Simulation summary

As$_3$CS$_3$Sc$_8$ (space group R$\bar{3}$m), P-on-As substitution, site fraction 1/6 by vdW-DF2 → DOS near E$_F$ (about ±0.4 eV) 0.555 states/eV per atom
Co$_4$Fe$_3$Mn$_2$Ni$_3$ (space group Cm) by DFT (PBEsol) (remark: doubtful) → DOS near E$_F$ (about ±0.4 eV) 1.370 states/eV per atom, spin polarization P close to the Fermi level -10.33 %, max. atomic spin moment m$_s$ 2.262 Bohr magnetons
Ca$_2$GaIrO$_6$ (space group C2/m), Si-on-Ga substitution, site fraction 1/4 by DFT (PBEsol) → DOS near E$_F$ (about ±0.4 eV) 0.484 states/eV per atom, spin polarization P close to the Fermi level -23.88 %, net μ$_{spin}$ per cell 5.317 Bohr magnetons, max. atomic spin moment m$_s$ 0.592 Bohr magnetons
CaFeNP (space group P4/nmm), Zr-on-Ca substitution, site fraction 1/8 by EV93 → DOS near E$_F$ (about ±0.4 eV) 0.437 states/eV per atom
tetragonal AsCu$_3$S$_4$ by DFT (PBEsol) → DOS near E$_F$ (about ±0.4 eV) 0.261 states/eV per atom
MgRh$_8$Y$_3$ (space group Cm), neutral vacant Y site (next to 3 Mg, 12 Rh and 1 Y), periodic cell with 36 atoms by HSEsol → DOS near E$_F$ (about ±0.4 eV) 0.543 states/eV per atom
Pd$_5$Ti$_3$ (space group P4/mmm) by optPBE-vdW → DOS near E$_F$ (about ±0.4 eV) 0.831 states/eV per atom
AlCu$_7$ (space group Fm$\bar{3}$m), neutral vacant Cu site (next to 2 Al and 10 Cu), periodic cell with 32 atoms by hybrid DFT (HSE06) → DOS near E$_F$ (about ±0.4 eV) 0.230 states/eV per atom
AlGeMo (space group Fmm2) by DFT (r2SCAN) → DOS near E$_F$ (about ±0.4 eV) 0.569 states/eV per atom
Y3Si2 (space group P4/mbm), Al substituting for Si, 12.5% Al by DFT (r2SCAN) → DOS near E$_F$ (about ±0.4 eV) 0.778 states/eV per atom
B$_3$Fe$_7$ (space group P6$_3$mc), neutral vacant Fe site (site 1 of 3), periodic cell with 40 atoms by HSEsol → DOS near E$_F$ (about ±0.4 eV) 0.281 states/eV per atom, spin polarization P close to the Fermi level -33.88 %, net μ$_{spin}$ per cell 67.69 Bohr magnetons, max. atomic spin moment m$_s$ 2.877 Bohr magnetons
La$_6$RhSn$_2$ (space group P31m), neutral vacant La site (12-fold site), periodic cell with 27 atoms by DFT (r2SCAN) → DOS near E$_F$ (about ±0.4 eV) 1.001 states/eV per atom
Ir$_3$NiSi$_2$ (space group P$\bar{4}$m2), Ge-on-Si substitution, site fraction 1/8 by hybrid DFT (HSE06) → DOS near E$_F$ (about ±0.4 eV) 0.403 states/eV per atom
AuCa$_2$Pd$_3$Si$_4$ (space group P$\bar{4}$m2), In-on-Au substitution, site fraction 1/4 by DFT (r2SCAN) → DOS near E$_F$ (about ±0.4 eV) 0.419 states/eV per atom
Y3Pd3Ag2 (space group P63/mcm), neutral Ag vacancy, 32-atom cell by DFT (r2SCAN) → DOS near E$_F$ (about ±0.4 eV) 0.557 states/eV per atom
BaCuPt (space group P$\bar{6}$m2) by OFR2 → DOS near E$_F$ (about ±0.4 eV) 0.429 states/eV per atom
Ag$_5$Au$_2$Pd (space group Pbam) by r2SCAN-L → DOS near E$_F$ (about ±0.4 eV) 0.288 states/eV per atom
trigonal CMoN2Nb2 (space group P3m1) by DFT (PBEsol) → DOS near E$_F$ (about ±0.4 eV) 0.230 states/eV per atom
Al$_4$CaMg$_8$ (space group C2/m), neutral Ca antisite on the Al site, periodic cell with 26 atoms by DFT-LDA → DOS near E$_F$ (about ±0.4 eV) 0.398 states/eV per atom
Ag$_2$As$_3$BiCu$_2$Sr$_4$ (space group Imm2) by DFT (PBEsol) → DOS near E$_F$ (about ±0.4 eV) 0.203 states/eV per atom, Sr$_2$AgCuAs$_2$–Sr$_2$AgCuBi$_2$ mixing energy (P$\bar{6}$m2 endmembers as reference) 34.18 meV/atom
GeSi$_9$W$_5$ (space group I4mm), Nb-on-W substitution (site 1 of 5), 10% Nb doping by hybrid DFT (HSE06) → DOS near E$_F$ (about ±0.4 eV) 0.132 states/eV per atom
Cr$_2$FeO$_8$Sr (space group P$\bar{3}$), F-on-O substitution (1-fold site), site fraction 1/24 by DFT (PBEsol) (remark: doubtful) → DOS near E$_F$ (about ±0.4 eV) 0.259 states/eV per atom, spin polarization P close to the Fermi level -96.21 %, net μ$_{spin}$ per cell 11 Bohr magnetons, max. atomic spin moment m$_s$ 3.354 Bohr magnetons
S$_{10}$Ta$_2$W$_3$ (space group P1), O-on-S substitution (site 10 of 10), site fraction 1/20 by rVV10 → DOS near E$_F$ (about ±0.4 eV) 0.339 states/eV per atom
Mo$_2$S$_8$TiW (space group P3m1) by optB88-vdW → DOS near E$_F$ (about ±0.4 eV) 0.143 states/eV per atom